{"compound": "Al3Sc", "space_group": "Pm-3m", "system": "interstitial Br, Br takes a site of Al and pushes that atom out, under 1 bar each of HBr and H2, if no compound forms", "method": "r2SCAN+rVV10 on rescaled r2SCAN geometries", "remark": "not checked against measurements", "log10 of the bromine solubility (atoms per host atom) at 100 °C": -67.1, "log10 of the bromine solubility (atoms per host atom) at 400 °C": -39.1, "log10 of the bromine solubility (atoms per host atom) at 800 °C": -26.0}